DFT results

unsupported 8-cation-layer (011) slab cleaved from ferroelectric o-ZrO2 (Pca21), c as the polar axis, uptake of 3 H2O per surface in a 38 Å² cell; r2SCAN+rVV10 (remark: not checked against measurements); cation sublattice layer spacing L1–L2 (L1 at the positive face of the polarization P) 1.653 Å; cation sublattice layer spacing L2–L3 (L1 at the positive face of the polarization P) 1.850 Å; cation sublattice layer spacing L3–L4 (L1 at the positive face of the polarization P) 1.807 Å; cation sublattice layer spacing L4–L5 (L1 at the positive face of the polarization P) 1.810 Å; cation sublattice layer spacing L5–L6 (L1 at the positive face of the polarization P) 1.804 Å; cation sublattice layer spacing L6–L7 (L1 at the positive face of the polarization P) 1.774 Å
freestanding (001)-oriented tetragonal Hf0.5Zr0.5O2 (P42/nmc) thin film with a thickness of 8 cation layers, indexed on a 3.6 × 3.6 × 5.2 Å cell, Hf and Zr in alternate planes, in-plane lattice relaxed, with areas as cut, bare; r2SCAN+rVV10 (remark: not checked against measurements; the film left that phase as it relaxed, and what it became depends on the search); mean interplanar spacing of cation planes 1 and 2 over both film surfaces, indexed from each surface inwards 2.458 Å; mean interplanar spacing of cation planes 2 and 3 over both film surfaces, indexed from each surface inwards 2.730 Å; mean interplanar spacing of cation planes 3 and 4 over both film surfaces, indexed from each surface inwards 2.439 Å; mean interplanar spacing of cation planes 4 and 5 over both film surfaces, indexed from each surface inwards 2.720 Å
isolated slab with 6 metal-atom layers built from bulk P21/c HfO2 in the (010) orientation, added O coverage of 1 per 26 Å² on each face, bound as peroxide; r2SCAN+rVV10 (remark: not checked against measurements); mean interplanar spacing of cation planes 1 and 2 over both film surfaces, indexed from each surface inwards 2.365 Å; mean interplanar spacing of cation planes 2 and 3 over both film surfaces, indexed from each surface inwards 2.637 Å; mean interplanar spacing of cation planes 3 and 4 over both film surfaces, indexed from each surface inwards 2.571 Å
substrate-free film of 10 cation planes cut parallel to (110) from a halite-type MgO crystal (Fm-3m), 2×2 cell, with 1 × (O replaced by 2 F) on each face per 50 Å² cell; r2SCAN+rVV10 (remark: not checked against measurements); mean interplanar spacing of cation planes 1 and 2 over both film surfaces, indexed from each surface inwards 1.382 Å; mean interplanar spacing of cation planes 2 and 3 over both film surfaces, indexed from each surface inwards 1.529 Å; mean interplanar spacing of cation planes 3 and 4 over both film surfaces, indexed from each surface inwards 1.465 Å; mean interplanar spacing of cation planes 4 and 5 over both film surfaces, indexed from each surface inwards 1.488 Å; mean interplanar spacing of cation planes 5 and 6 over both film surfaces, indexed from each surface inwards 1.477 Å
unsupported (100) thin film of I41/amd anatase TiO2 with a thickness of 8 metal-atom layers, bare surfaces; r2SCAN+rVV10 (remark: not checked against measurements); mean interplanar spacing of cation planes 1 and 2 over both film surfaces, indexed from each surface inwards 1.613 Å; mean interplanar spacing of cation planes 2 and 3 over both film surfaces, indexed from each surface inwards 2.115 Å; mean interplanar spacing of cation planes 3 and 4 over both film surfaces, indexed from each surface inwards 1.727 Å; mean interplanar spacing of cation planes 4 and 5 over both film surfaces, indexed from each surface inwards 2.038 Å
a free-standing (010) film of 10 cation layers cut from β (C2/m) Ga2O3, indexed on a 12.2 × 3.0 × 5.8 Å cell, at +2% biaxial strain, bare; r2SCAN+rVV10 (remark: not checked against measurements); mean interplanar spacing of cation planes 1 and 2 over both film surfaces, indexed from each surface inwards 1.705 Å; mean interplanar spacing of cation planes 2 and 3 over both film surfaces, indexed from each surface inwards 1.452 Å; mean interplanar spacing of cation planes 3 and 4 over both film surfaces, indexed from each surface inwards 1.539 Å; mean interplanar spacing of cation planes 4 and 5 over both film surfaces, indexed from each surface inwards 1.482 Å; mean interplanar spacing of cation planes 5 and 6 over both film surfaces, indexed from each surface inwards 1.523 Å